DFT-PBEsol predicts that random substitution of carbon by chlorine in TiC (titanium monocarbide) (Fm-3m, no. 225) (2.9 defects per 100 lattice sites, i.e. 6% of the C sublattice) has a typical spacing from one chlorine atom to the closest other chlorine atom of 4.65 Å, a typical interatomic distance from chlorine to the closest carbon atom of 3.03 Å, a typical interatomic distance from chlorine to the closest titanium atom of 2.34 Å, a typical spacing from one carbon atom to the closest other carbon atom of 3.04 Å, a typical interatomic distance from carbon to the closest titanium atom of 2.14 Å and a typical spacing from one titanium atom to the closest other titanium atom of 2.94 Å. DFT-PBEsol gives randomly placed Cl atoms on N sites in TiN (Fm-3m) (12.0 per 100 lattice sites, or 24% of the N sites) a typical spacing from one chlorine atom to the closest other chlorine atom of 2.92 Å, a typical interatomic distance from chlorine to the closest nitrogen atom of 2.99 Å, a typical interatomic distance from chlorine to the closest titanium atom of 2.35 Å, a typical spacing from one nitrogen atom to the closest other nitrogen atom of 2.98 Å, a typical interatomic distance from nitrogen to the closest titanium atom of 2.00 Å and a typical spacing from one titanium atom to the closest other titanium atom of 2.73 Å. DFT-PBEsol predicts that random substitution of nitrogen by chlorine in TaN (tantalum mononitride) (P-6m2, no. 187) (2.9 defects per 100 lattice sites, i.e. 6% of the N sublattice) has a typical spacing from one chlorine atom to the closest other chlorine atom of 4.76 Å, a typical interatomic distance from chlorine to the closest nitrogen atom of 2.90 Å, a typical interatomic distance from chlorine to the closest tantalum atom of 2.33 Å, a typical spacing from one nitrogen atom to the closest other nitrogen atom of 2.88 Å, a typical interatomic distance from nitrogen to the closest tantalum atom of 2.18 Å and a typical spacing from one tantalum atom to the closest other tantalum atom of 2.85 Å. DFT-PBEsol gives random substitution of nitrogen by chlorine in Mo2N (dimolybdenum nitride) (I41/amd, no. 141) (3.1 defects per 100 lattice sites, i.e. 9% of the N sublattice) (remark: the perfect host distorts too; even the perfect host changes shape in PBEsol, so it may not keep this structure; not fully relaxed) a typical spacing from one chlorine atom to the closest other chlorine atom of 4.73 Å, a typical interatomic distance from chlorine to the closest nitrogen atom of 2.66 Å, a typical interatomic distance from chlorine to the closest molybdenum atom of 2.26 Å, a typical spacing from one nitrogen atom to the closest other nitrogen atom of 2.79 Å, a typical interatomic distance from nitrogen to the closest molybdenum atom of 2.08 Å and a typical spacing from one molybdenum atom to the closest other molybdenum atom of 2.72 Å. DFT-PBEsol predicts that random substitution of nitrogen by chlorine in W2N (ditungsten nitride) (I41/amd, no. 141) (6.2 defects per 100 lattice sites, i.e. 19% of the N sublattice) (remark: the lattice partly rebuilt itself on relaxing; a cell changed shape, which a film might not allow; not fully relaxed) has a typical spacing from one chlorine atom to the closest other chlorine atom of 3.62 Å, a typical interatomic distance from chlorine to the closest nitrogen atom of 2.69 Å, a typical interatomic distance from chlorine to the closest tungsten atom of 2.32 Å, a typical spacing from one nitrogen atom to the closest other nitrogen atom of 2.78 Å, a typical interatomic distance from nitrogen to the closest tungsten atom of 2.06 Å and a typical spacing from one tungsten atom to the closest other tungsten atom of 2.67 Å.